Calculated properties

1. C-type Lu2O3(100) covered by orthorhombic BiVO4(010): r2SCAN+rVV10 separation work 1.44 J m⁻², minimum atom–atom distance between film and substrate 1.94 angstrom, interfacial dipole energy 0.22 eV